Computed values

## C6H8Ag2N4O6S [P-1]
r²SCAN+rVV10 results
theoretical E_gap: 1.45 eV

## rhombohedral CaTi4Se8 [R-3m]
HSE results
theoretical E_gap: 0.28 eV

## orthorhombic ordered Ba0.5Ca1.5Ge [Pmc2_1]
HSE results
theoretical E_gap: 0.71 eV

## TlAgRuF6 [C2]
HSE results
theoretical E_gap: 2.45 eV

## monoclinic Hf2CoGa [P2_1/m]
r²SCAN results
theoretical E_gap: 0.00 eV

## triclinic Rb4BiPu3O12 [P-1]
r²SCAN+U results
theoretical E_gap: 1.23 eV

## K3Tb2DyO6 [C2/m]
HSE results
remark: 4f levels left out
theoretical E_gap: 5.49 eV

## rhombohedral BaZr4Te8 [R-3m]
HSE results
theoretical E_gap: 0.00 eV

## orthorhombic CsCdPuTe3 [Cmcm]
HSE results
theoretical E_gap: 1.75 eV

## tetragonal FeCoPd6 [P4/mmm]
r²SCAN results
theoretical E_gap: 0.00 eV

## rhombohedral K2NaVI6 [R-3]
HSE results
theoretical E_gap: 1.79 eV

## orthorhombic CsNaHgSe2 [Cmme]
r²SCAN+rVV10 results
theoretical E_gap: 2.30 eV

## orthorhombic LiScTiO4 [Imma]
HSE results
theoretical E_gap: 4.17 eV

## orthorhombic CsPaIrO6 [Imma]
HSE results
theoretical E_gap: 1.48 eV

## ScTiPd4Al2 [P4/mmm]
r²SCAN results
theoretical E_gap: 0.00 eV

## rhombohedral Sc4CoNi2Zn [R-3m]
r²SCAN results
theoretical E_gap: 0.00 eV

## Co3Pt [P4/mmm]
r²SCAN results
theoretical E_gap: 0.00 eV

## cubic AgIr2S4 [Fd-3m]
HSE results
theoretical E_gap: 0.00 eV

## AgNiBr4 [P2/m]
HSE results
theoretical E_gap: 0.00 eV

## orthorhombic Ca2AgSbS4 [Fmm2]
HSE results
theoretical E_gap: 1.49 eV

## rhombohedral Sr2AlRuO6 [R-3m]
HSE results
theoretical E_gap: 2.51 eV

## cubic TiFeRhAl [F-43m]
HSE results
theoretical E_gap: 1.29 eV

## monoclinic Rb2PbBi2 [C2/m]
r²SCAN+rVV10 results
theoretical E_gap: 0.19 eV

## Li4Pd3 [I4/mmm]
r²SCAN results
theoretical E_gap: 0.00 eV